{"formula": "wz-ZnO with a cation-site Ca concentration of 16.7%", "case": "stress-free, Zn₄₀Ca₈O₄₈ SQS supercell, one configuration", "xc": "DFT-PBEsol", "remark": "the same calculation in HSE06 missed its lab check", "calculated E_gap (counting any defect levels) [eV]": 1.22}
{"formula": "bond scission in a free Os(OH)₃ molecule to form Os(OH)₂ and OH", "xc": "ωB97M-V//ωB97X-D3(BJ)", "remark": "not checked against measurements; includes a large, rough spin-orbit shift; a ground state's spin is unsure", "BDE at 0 K [eV]": 3.40}
{"formula": "bilayer of GaSe-type In2SSe (Se-In-In-S from the bottom) on InSe sliding from AbbA BccB to AbbA CaaC stacking", "case": "stacking notation starts at the bottom, capitals mark anions, common in-plane lattice imposed on the layers", "xc": "rev-vdW-DF2", "remark": "not checked against measurements", "a [Å]": 3.995, "change in the electrostatic potential discontinuity, top-side minus bottom-side vacuum [mV]": 27.6, "switchable 2D polarisation (half the magnitude of the change in vertical dipole per unit area) [pC/m]": 0.122}
{"formula": "Si adatom on MnP-structured IrSi(010) with mixed Ir–Si termination", "case": "bulk-terminated surface", "xc": "PBEsol + transition-state theory with r²SCAN vibrations", "remark": "the same calculation in r2SCAN missed its lab check on pure metals' adatoms; the perfect crystal would probably distort at 0 K; this ideal face wouldn't be stable in equilibrium; the crystal distorts easily, so it may depend on the cell", "log10 of the single-defect diffusivity in the [100] direction in cm² s⁻¹ at 300 °C": -10.5}
{"formula": "w-Al₀.₆₇Sc₀.₃₃N:(Ti,C) with Ti substituting 4.17% of cations and C substituting 4.17% of anions", "case": "zero pressure, one Al₃₀Sc₁₆Ti₂C₂N₄₆ SQS, single-domain state", "xc": "DFT (LDA)", "remark": "not checked against measurements", "elastic modulus C11 [GPa]": 307, "elastic modulus C12 [GPa]": 164, "elastic modulus C13 [GPa]": 141, "elastic modulus C33 [GPa]": 175, "elastic modulus C44 [GPa]": 106}
{"formula": "TS(Si(OCH₃)₄ + SiH₄ → CH₃OSi(OCH₃)(SiH₃)OCH₃ + CH₃OH, gas-phase silylation)", "case": "S = 0 pathway", "xc": "ωB97X-D3(BJ)", "d(H–O) of the forming bond [Å]": 1.07, "Mayer bond order (MBO) of the H–O bond being formed": 0.65}
{"formula": "wurtzite ZnO", "case": "(0001) film at +1% biaxial strain", "xc": "DFT-PBEsol", "remark": "not checked against measurements", "c-axis longitudinal speed of sound under open-circuit conditions [km/s]": 6.18}
{"formula": "2H-WS₂", "sg": "P6₃/mmc, no. 194", "case": "substitutional rhodium on the tungsten site (Rh_W)", "xc": "r²SCAN+rVV10 with HSE06 band edges", "remark": "less sure for a partly filled d or f shell; a charge may not be stable; a lower state may be missing", "transition level ε(−1/−2) measured from the VBM [eV]": 1.50, "transition level ε(−1/−2) measured down from the CBM [eV]": 0.08}
{"formula": "the reaction H2O* + F* → HF* + OH* on Mo(321)", "xc": "optB88-vdW//rev-vdW-DF2", "remark": "the same calculation in rev-vdW-DF2 missed its lab check", "energy barrier measured from the isolated adsorbed reactants [eV]": 0.63}
{"formula": "Si(111), with one H on each top Si atom", "case": "band of the bend of SiH bonded to three Si (8 modes per cell) at the reacting site before the step Si-H* + MoO2Cl2 → Si-MoO2Cl* + HCl, 1.2 nm² cell", "xc": "r²SCAN+rVV10", "harmonic wavenumber of the lowest mode in the band [cm-1]": 620, "max. harmonic freq. in the band [cm-1]": 637}
{"formula": "amorphous gallium zinc oxide (2:1 Ga:Zn) with one O replaced by N", "case": "O site with O–Ga bonds of 1.84, 1.86 and 1.89 Å before defect formation, εF at the CBM, μ = ½E(N₂) and ½E(O₂)", "xc": "HISS", "remark": "a learned potential made the glass; not checked against measurements, and a related check on crystals missed; one site in one model", "energy of formation for charge state +1 [eV]": 6.51, "energy of formation for charge state -1 [eV]": 3.30}
{"formula": "hydroxylated monoclinic ZrO2(-111), with 4.5 bridging OH per nm²", "case": "reaction O-H* + Ru(EtCp)2 → O-Ru(EtCp)* + EtCpH (Ru(EtCp)2 = bis(ethylcyclopentadienyl)ruthenium) at a full inhibitor layer of trimethoxy(propyl)silane (bound by Si(nPr)(OMe)3 + H* → SiC5H13O2* + CH4O; 2.3 per nm²), less one molecule per cell,, 1.33 nm² cell, gas at 10 Pa", "xc": "transition-state theory on ωB97M-V//r²SCAN+rVV10", "remark": "not checked against measurements; with estimated vibrations", "log10 of the net rate per site in s⁻¹ at 150 °C, for this reaction in the absence of competing ones": -26.7, "log10 of the net rate per site in s⁻¹ at 250 °C, for this reaction in the absence of competing ones": -21.0, "log10 of the net rate per site in s⁻¹ at 350 °C, for this reaction in the absence of competing ones": -17.9}
{"formula": "clean (-111) surface of monoclinic HfO₂", "case": "recoil ejection of Hf from the surface, single trajectory, Hf bonded to 6 O atoms of the slab and 0.91 Å lower than the highest atom, given 17.38 eV of kinetic energy along the outward normal, 1.31 nm² supercell, T = 0 K", "xc": "r²SCAN molecular dynamics", "potential energy change ΔV at 13.65 fs along the trajectory [eV]": 2.00, "potential energy change ΔV at 25.26 fs along the trajectory [eV]": 4.11, "potential energy change ΔV at 41.1 fs along the trajectory [eV]": 6.55, "potential energy change ΔV at 58.99 fs along the trajectory [eV]": 9.06, "potential energy change ΔV at 78.66 fs along the trajectory [eV]": 10.49, "potential energy change ΔV at 108.3 fs along the trajectory [eV]": 12.57}
{"formula": "third intermediate in the aqueous cleavage of the Ge-Sn bond of Ge(OH)3-SnH3 (a cluster model of GeSn) by F⁻", "case": "3 further explicit waters, etchant at 1 mol/L, associative path; at this point: with the bond broken and a new group on the center", "xc": "ωB97M-V/SMD//B3LYP-D4", "IAO atomic charge at the Ge centre [e]": 1.77, "net atomic charge of the leaving Sn from IAO population analysis [e]": -0.19, "new-bond Ge–F Wiberg index": 0.50}
{"formula": "wurtzite GaN with Sc on 16.7% of the cation sites", "case": "(0001) film at +3% biaxial strain, one quasi-random Ga40Sc8N48 cell, lowest unconstrained path found for polarization reversal in 48 formula units", "xc": "DFT-PBEsol", "remark": "not checked against measurements", "polarization switching barrier [meV per formula unit]": 80.2}
{"formula": "H₂(ads) + Cl(ads) → HCl(ads) + H(ads) on Al/Ni-terminated NiAl(110)", "xc": "r²SCAN+rVV10//rev-vdW-DF2", "remark": "not checked against measurements", "reaction energy for separately adsorbed reactants and products [eV]": 0.53}
{"formula": "otherwise clean Si(001)-2×1, with one C atom in the nearest like top site that isn't bonded to the site", "case": "reaction SiH2Cl* → SiHCl* + H* (decomposition of an adsorbed fragment; the group's H moves to a surface Si atom that is three or more bonds from its site, and its Si atom bonds to a surface C atom that is two bonds from its site) at the two atoms of one dimer (Si-SiH2Cl and Si-Cl), 2.36 nm² cell", "xc": "HSE06-D3(BJ)//r²SCAN+rVV10", "remark": "r2SCAN+rVV10 missed its lab check on barriers; a lower path may exist; its electronic state is in doubt; the reference surface relaxed to a lower form", "activation energy barrier (Ea) [eV]": 1.59, "reverse barrier [eV]": 2.11}
{"formula": "amorphous InGaZnO4 (cooled at 3 K/ps)", "case": "O atom (neighbours Ga at 1.80 Å (which has 4 O), In at 2.08 Å (6 O), In at 2.31 Å (5 O)), defect-free, quenched sample 1, 1 eV broadening, energy scale calibrated to ZnO's measured peak", "xc": "r²SCAN with half a core hole", "remark": "such values missed their lab check; a learned potential made the glass", "oxygen K-edge XAS onset (0.25 Mb cross-section threshold) [eV]": 531.56, "centroid energy of the O K-edge absorption spectrum between 528 and 548 eV [eV]": 538.61, "photon energy of the 1st of 2 absorption maxima at the oxygen K edge [eV]": 533.3, "O K-edge photoabsorption peak location (no. 2 of 2) [eV]": 537.7}
{"formula": "Ti substituting for Ni at the coincidence interface of NiAl(110) with O-terminated α-quartz SiO2(0001)", "case": "one solute atom per 1.74 nm², matched at 15:8 surface cells, rotated by 30°, SiO2 strained by 2.9% and 0.8%", "xc": "DFT (r2SCAN)", "remark": "this method missed its lab check; an idealized interface, with no sites tried inside the SiO2; the partner has distorted; the conductor would break within itself first; the fracture surfaces are metastable; the bare oxygen-rich face may have a lower form", "Rice-Wang change in work of separation per solute atom, solute on the NiAl fracture surface (negative if embrittling) [eV]": 0.13, "segregation-induced change in W_sep per unit area (solute staying on the NiAl fracture surface) [J/m^2]": 0.01}
{"formula": "dissociative electron ionisation of an isolated Si(SiH₃)Cl molecule into SiCl⁺, neutral SiH₃ and 2 outgoing electrons", "xc": "r²SCAN-D4//ωB97X-D3(BJ)", "remark": "not checked against measurements", "thermochemical onset at 0 K [eV]": 9.73}
{"formula": "(111) surface of iridium with 25% of its fcc hollows occupied by oxygen in a 2×2 superstructure", "case": "Zn atom (in C2H5Zn; bonded to C, and to 3 Ir of the surface) of reacted ZnEt2 (split into C2H5Zn (on Ir) and C2H5 (on Ir)), adsorbed at a surface density of 0.98 × 10¹⁴ per cm²", "xc": "r²SCAN ΔSCF on r²SCAN+rVV10 geometries", "remark": "its lab check passed, but had no case like this; its calibration, in a metal, may not carry over; other products may be lower", "Zn 2p3/2 core-level binding energy relative to EF (calibrated against one experimental peak) [eV]": 1020.88}
{"formula": "amorphous In-Ga-Zn oxide (In:Ga:Zn = 3:1:2)", "case": "O atom (bonded to 1 In, 1 Ga and 2 Zn; 2.99 Å from the defect) at interstitial H (charge +1; as a hydroxyl; nearest metals Zn at 2.3 Å, Ga at 2.4 Å, Zn at 2.7 Å, In at 2.8 Å and Ga at 2.9 Å)", "xc": "DFT (r2SCAN)", "remark": "such values missed their lab check; a learned potential made the glass", "¹⁷O C_Q [MHz]": -2.07, "asymmetry ηQ of the quadrupole coupling tensor": 0.64}
{"formula": "the aqueous equilibrium [FeF(H2O)5]²⁺ ⇌ [FeF(OH)(H2O)4]⁺ + H⁺", "xc": "r²SCAN-D4/SMD//B3LYP-D4 with no outer waters and a literature proton hydration energy", "remark": "the same calculation in ωB97M-V/SMD missed its lab check; the method's mean absolute error on like measurements is 4.0 log units", "acidity constant pK_a at 25 °C": -3.7}
{"formula": "zinc-blende ZnSe", "sg": "F-43m, no. 216", "case": "carbon interstitial (Cᵢ)", "xc": "hybrid DFT (HSE06)", "remark": "a lower state may be missing; this method missed its lab check on levels", "ZPL energy for electron capture by the +1 charge state [eV]": 1.44, "Franck-Condon shift dFC for capture of an electron by a center of charge +1 [eV]": 0.51, "average vibrational quantum for electron capture by a centre of charge +1 [meV]": 40, "HR factor S, lower limit (e⁻ capture, charge state +1)": 12.7, "classical ΔEb for nonradiative electron capture at charge +1 [eV]": 0.42, "Eem (radiative e⁻ capture, initial charge +1) [eV]": 0.93}
{"formula": "surface step RhCl* + H* → Rh* + HCl* on a Rh(111) surface", "xc": "optB88-vdW//rev-vdW-DF2", "remark": "this method puts whole depositions too far uphill", "reaction energy for separately adsorbed reactants and products [eV]": 1.47}
{"formula": "Sn on Zn's site near the interface of amorphous Al2O3 on amorphous InGaZn4O7", "case": "6.8 Å into the amorphous InGaZn4O7 from interface 1", "xc": "hybrid DFT (HSE06)", "remark": "one site in one model; shallow levels aren't counted", "stable charge state q for any EF in the a-InGaZn₄O₇ gap [e]": 2}
{"formula": "amorphous In-Ga-Zn-O (In:Ga:Zn = 1:3:6)", "case": "O atom (neighbours Ga at 1.84 Å (which has 3 O), Ga at 1.84 Å (4 O), Zn at 1.97 Å (4 O); 3.09 Å from the defect) at an O vacancy (charge +1; the missing O was bonded to 2 Ga and 2 Zn; nearest metals Ga at 1.8 Å, Zn at 1.9 Å, Ga at 2.4 Å, Zn at 2.4 Å and Ga at 3.5 Å)", "xc": "DFT (r2SCAN)", "remark": "a learned potential made the glass; this form is never the stable one in HSE06", "s-orbital spin population in the atom's PAW sphere [electrons]": 0.004, "p spin population ρp inside the atom's PAW sphere [electrons]": 0.068}
{"formula": "CH₃C(C)CH₃ adsorbed on the Al-terminated (110) surface of γ-TiAl", "xc": "rev-vdW-DF2", "net adsorbate charge (Bader partitioning of the electron density) [e]": -2.02, "ΔWF on adsorption, 1.37 nm² per adsorbate [eV]": -0.16, "maximum harmonic vibrational wavenumber of the adsorbate [cm-1]": 2988}
{"formula": "indium gallium oxide (amorphous, 2 In per 1 Ga)", "case": "In atom (bonded to 6 O; 3.98 Å from the defect) at interstitial H (charge -1; as a hydroxyl; nearest metals Ga at 2.4 Å, In at 2.4 Å, Ga at 2.4 Å, In at 2.7 Å and Ga at 2.7 Å)", "xc": "LAK on r²SCAN geometries", "remark": "such values missed their lab check, which had only other elements; a learned potential made the glass; the structure isn't a minimum in HSE06; metals trap two of the electrons, and in HSE06 such forms are almost never as stable as charge +1", "quadrupole coupling constant C_Q of ¹¹⁵In [MHz]": -86}
{"formula": "acidic hydrolysis of Si(NH₂)(OH)₂-OSiH₃ (a SiON cluster model) at the Si-O bond by H₃O⁺ in aqueous solution", "case": "3 additional explicit water molecules, 1 M etchant, associative mechanism", "xc": "DLPNO-CCSD(T)/CBS//B3LYP-D4 plus ωB97M-V/SMD solvation", "remark": "this method missed its lab check; the change with temperature is unreliable; probably overstates the barrier, as another protonated group would leave first", "log10(k_Eyring/s⁻¹) per bond at 80 °C with 1 mol/L etchant": 7.3, "log10(k_Eyring/s⁻¹) per bond at 160 °C with 1 mol/L etchant": 6.4}
{"formula": "the gas-phase reaction In(vinyl)3 → InH(vinyl)2 + C2H2", "xc": "CCSD(T)//PBE0-D3(BJ)", "remark": "not checked against measurements", "ΔH_298K for the reaction [kJ/mol]": 153.4}
{"formula": "bare W(110)", "case": "reaction [C2H6N]* + Hf(OtBu)4 → OtBu* + [C2H6N]Hf(OtBu)3 (Hf(OtBu)4 = tetrakis(tert-butoxo)hafnium) at a full inhibitor layer of bis(dimethylamino)dimethylsilane (bound by SiMe2(NMe2)2 → SiC4H12N* + C2H6N*; 1.3 per nm²), 1.48 nm² cell, gas at 10 Pa", "xc": "transition-state theory on r²SCAN+rVV10", "remark": "not checked against measurements; from a constrained structure, not a true saddle; with estimated vibrations", "lg(A/s⁻¹) for the forward reaction of the adsorbed reactant, T = 250 °C": 9.7, "lg(k/s⁻¹) for the reaction starting from the adsorbed state, 250 °C": -31.1}